Simulation summary

* Ba6 Nb4 O18 Sn1 in No. 166: DFT-HSE06 calculated minimum direct band gap 4.77 eV